First-principles data

Compound; Case; Theory; Remark; Result
short-circuited asymmetric capacitor of tetragonal BaTiO3 (001) (P4mm) on SrRuO3(001) with SrO termination, topped by Au(001); 17 cation layers ending in TiO2, cubic perovskite SrRuO3 and fcc Au coherently strained to the film, ideal abrupt interfaces, single-domain, P ↓, layers numbered downward from the top; r2SCAN+rVV10; not checked against measurements; "LDOS at EF (cation plane 7) 6.6e-05 per eV per cation; LDOS at EF (cation plane 8) 7.6e-07 per eV per cation; LDOS at EF (cation plane 9) 4.6e-05 per eV per cation; LDOS at EF (cation plane 10) 8.2e-07 per eV per cation; LDOS at EF (cation plane 11) 8.3e-05 per eV per cation; LDOS at EF (cation plane 12) 3.1e-06 per eV per cation"
a shorted capacitor of polar (Pca21) HfO2 (001) between Ti-ended TiN(111) electrodes; 8 cation planes thick, rock-salt TiN strained to fit the film, abrupt single-domain model, polarization counted from cubic fluorite, with 1/2 O removed and 1/2 F added for each outermost cation at its top interface, polarized away from the top interface, planes counted from the interface that the polarization points away from; r2SCAN+rVV10; not checked against measurements; "LDOS at EF (cation plane 7) 0.018 per eV per cation; LDOS at EF (cation plane 8) 0.30 per eV per cation"
a shorted capacitor of polar (Pca21) Hf0.5Zr0.5O2 (001) between Ti-ended TiN(111) electrodes; 8 cation planes thick, ordered alloy, rock-salt TiN strained to fit the film, abrupt single-domain model, polarization counted from cubic fluorite, with 1/2 O added and 1/2 H added for each outermost cation at its top interface, polarized away from the top interface, planes counted from the interface that the polarization points away from; r2SCAN+rVV10; "not checked against measurements; the film became distorted at an interface"; "LDOS at EF (cation plane 7) 0.069 per eV per cation; LDOS at EF (cation plane 8) 0.35 per eV per cation"
short-circuited Pt(111)/wurtzite Al0.67Sc0.33N(0001)/Pt(111) capacitor; 8 cation planes thick, ordered alloy with zigzag chains of the rarer cation, fcc Pt strained to fit the film, abrupt single-domain model, polarized from bottom to top, with one N moved from the film's outermost layer into the electrode at the bottom interface, one per 55 Å², neutral cell, planes counted from the interface that the polarization points away from; r2SCAN+rVV10; "not checked against measurements; an electrode reconstructed"; "LDOS at EF (cation plane 7) 0.010 per eV per cation; LDOS at EF (cation plane 8) 0.019 per eV per cation"